| Compound | Case | Theory | Remark | Result |
|---|---|---|---|---|
| the aqueous cleavage of the Si-O bond of Si(OH)2F-OSiH3 (a cluster model of SiO2) by H3PO4 with H3O⁺ | 3 further explicit waters, etchant at 1 mol/L, its parts already together, associative path | ωB97M-V/SMD//B3LYP-D4 | this method missed its lab check | Gibbs free energy of association of the separated reactants into the reactant complex at 25 °C 22.4 kJ mol⁻¹; Gibbs free energy change at 25 °C from the separated reactants to transition state 1 (Si-O bond-forming step) 39.4 kJ mol⁻¹; free energy of intermediate 1 (adduct) at 25 °C with respect to the separated reactants 23.3 kJ mol⁻¹; ΔG of the second intermediate vs. separated reactants (adduct, 25 °C) 65.2 kJ mol⁻¹; G(product complex) − G(separated reactants) at 25 °C 30.3 kJ mol⁻¹ |
| gas-phase dissociative ionization e⁻ + ZrCl(OEt) → Zr(OEt) + Cl⁺ + 2 e⁻ | - | B2GP-PLYP-D3(BJ)//ωB97X-D3(BJ) | not checked against measurements; a ground state's spin is unsure; spin-contaminated | thermodynamic threshold energy at 0 K 18.07 eV |
| clean C54-TiSi2(001) slab | surface Ti atom (bonded to H and 8 Si; 0.1 Å above the adsorbate-free surface's top heavy atom) beside intact adsorbed SiH4, coverage = 0.64/nm2 | r2SCAN+rVV10 | the thin slab distorts; the surface is metastable, as it has a lower form | r(Ti-H) 1.93 Å; shortest Ti–Si bond length 2.59 Å; maximum bond distance r_max(Ti–Si) 2.83 Å |
| S-substitutional Au in freestanding ML 2H-WS2 | - | r2SCAN+rVV10 with spin–orbit coupling | such values missed their lab check | (1+/0) CTL above the VBM 0.58 eV; (1+/0) CTL below the CBM 1.13 eV; vacuum-referenced (+1/0) charge transition level -5.14 eV; (0/1−) CTL above the VBM 1.63 eV; (0/1−) CTL below the CBM 0.08 eV; vacuum-referenced (0/-1) charge transition level -4.09 eV |
| gas-phase reaction InBr → In + Br | - | ωB97M(2)//PBE0-D3(BJ) | not checked against measurements; spin-orbit coupling is treated only roughly | bond dissociation enthalpy at 298 K 373.7 kJ mol⁻¹ |
| OZn | F substituting for O adjacent to a Zn-site vacancy, charge 0, spin 1/2, about C1 symmetry, nucleus: Zn with 4 O at 1.94 to 2.00 Å, 2.0 Å from the atom with the most spin, the higher in isotropic coupling's size of 2 such | PBEsol on HSE06 geometries | - | eQV_zz/h (⁶⁷Zn) 10.9 MHz; spin density integrated over the atom's Voronoi cell 0.013 electrons |
| F at an interstitial site in low-density amorphous InGaZnO4, ρ = 4.75 g cm⁻³ | q = -1, fluoride, d(F–Zn) = 1.94 Å, 2.05 Å | DFT-r2SCAN | a learned potential made the glass | maximum harmonic wavenumber ν̃_max of the defect atoms, host held fixed 374 cm⁻¹; QTAIM charge of that F atom -0.78 e |
| gaseous SO2H2⁺ | doublet, cation of: dihydridodioxosulfur | ωB97X-D3(BJ) | the ion is at best metastable | shortest center-to-ligand S-O distance 1.403 Å; maximum S–O distance (central atom to ligand) 1.549 Å; central atom–ligand distance d(S–H) 1.370 Å; H–S–H valence angle 105 °; smallest ∠(H–S–O) 96 °; largest ∠H–S–O 116 ° |
| gaseous NbF2⁺ | triplet, cation of: niobium difluoride | ωB97X-D3(BJ) | - | ZPVE 0.103 eV |
| niobium occupying one molybdenum site in a single layer of 2H-MoS2 in vacuum with both in-plane lattice constants reduced by 2% | - | r2SCAN+rVV10 with spin–orbit coupling | such values missed their lab check | (0/1−) CTL above the VBM 0.45 eV; (0/1−) CTL below the CBM 1.47 eV; vacuum-referenced (0/-1) charge transition level -5.58 eV |
| hydroxylated m-HfO2(-111) with 2.3 terminal and 2.3 bridging OH groups per nm² | gain peak (mostly the O-H stretch of hydrogen-bonded OH bonded to two Hf) in the infrared difference spectrum (after less before, reacting groups only, field normal to the surface, 20 cm-1 line width) of the step O-H* + SiMe2(NMe2)2 → O-SiMe2(NMe2)* + HNMe2, lateral cell size 1.3 nm² | r2SCAN+rVV10 | such values missed their lab check in r2SCAN+rVV10; the product may have lower forms | band position (harmonic approximation) 3552 cm⁻¹ |
| vanadium film strained to the in-plane lattice constant of bare TiC(100) | 1 ML | r2SCAN+rVV10 | - | electron work function 3.65 eV; nearest-neighbor distance from the first layer to substrate C 2.01 Å; average Bader charge of the first-layer atoms 0.33 e; magnitude of the Hirshfeld spin population N↑ − N↓ per atom in the top layer 2.47 μ_B; top-layer d-band center, εd − EF 0.78 eV |
| H-terminated Si0.5Ge0.5(100)-(2×1) surface with one H per dimer atom | etch step (*Ge)2(*SiH)GeF + HF(g) → (*Ge)2GeF2 + *SiH2 (HF breaking the Ge-Si dimer bond), lateral cell area of 1.22 nm² | ωB97M-V//r2SCAN+rVV10 | r2SCAN+rVV10 missed its lab check on barriers; one random arrangement of the alloy | activation energy from the adsorbed state 1.72 eV; ETS − E_separated reactants 1.26 eV; transition-state energy relative to the final state, ETS − EFS 2.11 eV |
| surface step NH3* + Cl* ⟶ NH2* + HCl* on NbSi2(10-12) terminated by Si | - | RPBE//rev-vdW-DF2 | not checked against measurements | reaction energy with each species adsorbed separately 0.71 eV |
| gaseous Ru(C4H6)(CO) | name: (butadiene)(carbonyl)ruthenium | ωB97M-V//ωB97X-D3(BJ) | - | spin multiplicity of the ground state 1 |
| reaction CO* → C* + O* on Ir(111) precovered with 3.9 CH per nm² | simulation cell of 1.03 nm² in the surface plane | rev-vdW-DF2 | not checked against measurements | reaction energy with each species adsorbed separately 1.67 eV |